Ba8Pd3Au [#166]
functional: r²SCAN+rVV10
exfoliation energy: 32.8 meV/Å²
exfoliation energy: 202 meV/atom
layer states at Fermi level: 0.79 per eV per atom
layer work function: 2.57 eV
layer net moment: 1.32 μB per formula unit

TiS2 [#186]
functional: r²SCAN+rVV10
exfoliation energy: 19.5 meV/Å²
exfoliation energy: 66 meV/atom
layer ionisation energy: 6.08 eV
layer electron affinity: 5.79 eV

BaSr3Ni [#31]
functional: r²SCAN+rVV10
exfoliation energy: 45.2 meV/Å²
exfoliation energy: 275 meV/atom
layer states at Fermi level: 0.82 per eV per atom
layer work function: 2.48 eV
layer thickness between outermost nuclei: 4.98 Å

C4H7LiO2 [#14]
functional: r²SCAN+rVV10
exfoliation energy: 8.7 meV/Å²
exfoliation energy: 7 meV/atom
layer ionisation energy: 6.41 eV
layer electron affinity: 0.72 eV
layer thickness between outermost nuclei: 10.90 Å

MnTa2S6 [C2/m]
functional: r²SCAN+rVV10
exfoliation energy: 21.1 meV/Å²
exfoliation energy: 69 meV/atom
layer ionisation energy: 5.85 eV

Ba8Rh2F [#12]
functional: r²SCAN+rVV10
exfoliation energy: 36.1 meV/Å²
exfoliation energy: 220 meV/atom
layer states at Fermi level: 0.58 per eV per atom
layer work function: 2.52 eV
layer net moment: 0.81 μB per formula unit

Ba4Sr5Au2 [#10]
functional: r²SCAN+rVV10
exfoliation energy: 40.0 meV/Å²
exfoliation energy: 120 meV/atom
layer states at Fermi level: 1.12 per eV per atom
layer work function: 2.53 eV
layer thickness between outermost nuclei: 14.79 Å

PdS2 [#61]
functional: r²SCAN+rVV10
exfoliation energy: 26.3 meV/Å²
exfoliation energy: 134 meV/atom
layer ionisation energy: 5.75 eV
layer electron affinity: 4.33 eV

Sn4AsSe7 [#8]
functional: r²SCAN+rVV10
exfoliation energy: 26.2 meV/Å²
exfoliation energy: 57 meV/atom
layer states at Fermi level: 0.23 per eV per atom
layer step in vacuum level: 0.07 eV
layer thickness between outermost nuclei: 10.51 Å

InCl [#63]
functional: r²SCAN+rVV10
exfoliation energy: 20.6 meV/Å²
exfoliation energy: 95 meV/atom
layer ionisation energy: 5.63 eV
layer electron affinity: 2.40 eV
layer thickness between outermost nuclei: 3.57 Å

BaMgP [#129]
functional: r²SCAN+rVV10
exfoliation energy: 63.9 meV/Å²
exfoliation energy: 191 meV/atom
layer states at Fermi level: 1.09 per eV per atom
layer work function: 3.23 eV
layer thickness between outermost nuclei: 6.14 Å

GeTe [#166]
functional: r²SCAN+rVV10
exfoliation energy: 29.8 meV/Å²
exfoliation energy: 208 meV/atom
exfoliation energy from a better stacking: 30.2 meV/Å²

AlOF [#59]
functional: r²SCAN+rVV10
exfoliation energy: 21.4 meV/Å²
exfoliation energy: 37 meV/atom
layer ionisation energy: 8.23 eV
layer electron affinity: 1.40 eV
layer thickness between outermost nuclei: 3.98 Å

TaHSe2 [#160]
functional: r²SCAN+rVV10
exfoliation energy: 21.2 meV/Å²
exfoliation energy: 54 meV/atom
layer ionisation energy: 6.46 eV

AgV2F12 [#2]
functional: r²SCAN+rVV10
exfoliation energy: 14.8 meV/Å²
exfoliation energy: 23 meV/atom
layer ionisation energy: 9.08 eV
layer electron affinity: 7.77 eV

TiP2Se6 [#146]
functional: r²SCAN+rVV10
exfoliation energy: 15.7 meV/Å²
exfoliation energy: 61 meV/atom
layer ionisation energy: 6.24 eV
layer electron affinity: 4.76 eV

NbSe2Br2 [C2/m]
functional: r²SCAN+rVV10
exfoliation energy: 15.4 meV/Å²
exfoliation energy: 60 meV/atom
layer ionisation energy: 5.54 eV
layer electron affinity: 4.15 eV

BaYbI4 [#10]
functional: r²SCAN+rVV10
exfoliation energy: 9.4 meV/Å²
exfoliation energy: 62 meV/atom
exfoliation energy from a better stacking: 9.9 meV/Å²
layer ionisation energy: 3.74 eV

C12H10Cu2N4O8 [#14]
functional: r²SCAN+rVV10
exfoliation energy: 24.7 meV/Å²
exfoliation energy: 30 meV/atom
layer ionisation energy: 5.30 eV
layer electron affinity: 3.67 eV

NbS2 [R3m], layer: kind 1 of 3
functional: r²SCAN+rVV10
exfoliation energy: 23.9 meV/Å²
exfoliation energy: 78 meV/atom
exfoliation energy from a better stacking: 24.6 meV/Å²
layer ionisation energy: 6.33 eV

InRuF6 [#12]
functional: r²SCAN+rVV10
exfoliation energy: 21.3 meV/Å²
exfoliation energy: 69 meV/atom
layer ionisation energy: 6.50 eV
layer electron affinity: 5.54 eV

ordered YOI0.5Br0.5 [#99]
functional: r²SCAN+rVV10
exfoliation energy: 16.7 meV/Å²
exfoliation energy: 42 meV/atom
layer step in vacuum level: 0.04 eV

NiTeO4 [#74]
functional: r²SCAN+U+rVV10
exfoliation energy: 11.5 meV/Å²
exfoliation energy: 18 meV/atom
exfoliation energy from a better stacking: 55.7 meV/Å²

ScOI [C2/m]
functional: r²SCAN+rVV10
exfoliation energy: 13.9 meV/Å²
exfoliation energy: 32 meV/atom
layer ionisation energy: 6.02 eV

C5H3CdN5O2 [#14]
functional: r²SCAN+rVV10
exfoliation energy: 16.4 meV/Å²
exfoliation energy: 17 meV/atom
layer ionisation energy: 5.96 eV
layer electron affinity: 3.46 eV
layer thickness between outermost nuclei: 12.49 Å

Ca3Ni [#63]
functional: r²SCAN+rVV10
exfoliation energy: 60.1 meV/Å²
exfoliation energy: 282 meV/atom
layer states at Fermi level: 0.69 per eV per atom
layer work function: 2.93 eV
layer thickness between outermost nuclei: 4.17 Å

TaAsO4 [#12]
functional: r²SCAN+rVV10
exfoliation energy: 15.7 meV/Å²
exfoliation energy: 33 meV/atom
exfoliation energy from a better stacking: 16.1 meV/Å²

Ba2Ga [#139]
functional: r²SCAN+rVV10
exfoliation energy: 34.5 meV/Å²
exfoliation energy: 198 meV/atom
layer states at Fermi level: 0.58 per eV per atom
layer work function: 2.44 eV
layer thickness between outermost nuclei: 3.68 Å

Nb2MoTe6 [#12]
functional: r²SCAN+rVV10
exfoliation energy: 22.9 meV/Å²
exfoliation energy: 88 meV/atom
exfoliation energy from a better stacking: 24.3 meV/Å²
layer states at Fermi level: 0.31 per eV per atom
layer work function: 4.94 eV

Ba8RhPt3 [R-3m]
functional: r²SCAN+rVV10
exfoliation energy: 31.6 meV/Å²
exfoliation energy: 189 meV/atom
layer states at Fermi level: 0.85 per eV per atom
layer work function: 2.25 eV
layer thickness between outermost nuclei: 3.24 Å

TaSe3 [P21/m]
functional: r²SCAN+rVV10
exfoliation energy: 26.6 meV/Å²
exfoliation energy: 62 meV/atom
layer states at Fermi level: 0.28 per eV per atom
layer work function: 4.66 eV
layer thickness between outermost nuclei: 6.06 Å

BiSn3S6 [P21/m]
functional: r²SCAN+rVV10
exfoliation energy: 31.7 meV/Å²
exfoliation energy: 89 meV/atom
layer states at Fermi level: 0.22 per eV per atom
layer work function: 4.51 eV
layer thickness between outermost nuclei: 10.18 Å